With r²SCAN+rVV10, we obtain for HF-treated amorphous InGaZnO4 (bare before treatment, 3.4 HF/nm² adsorbed) (1.16 nm² cell) (remark: a rebuilt layer, which a real surface needn't reach; one patch of a glass that a learned potential made) a mean Bader charge before modification of surface O bonded to 1 H of the added atoms of -1.22 e, a Q_Bader (mean, after modification) of surface O bonded to 1 added H of -1.26 e, a mean length of the intact back bonds to Ga, In, Zn before the modification (surface O bonded to 1 H of the added atoms) of 1.887 Å and a mean length of the intact back bonds to Ga, In, Zn after the modification (surface O bonded to 1 H of the added atoms) of 1.971 Å.